First-principles data

XeBr2 (I4/mmm) | SevenNet-0+D3(BJ) (machine-learned potential) (remark: doubtful: it relaxed to a cell whose proportions differ from the given one's by over 8%) | ΔH_f -0.04 eV per atom
HfW3C2As2 (P3m1) | MACE-MPA-0 (machine-learned potential) | ΔH_f -0.26 eV per atom